{"compound": "ZnMg3S2Te2", "space_group": "Pmm2", "method": "r2SCANh", "theoretical band gap [eV]": 2.4}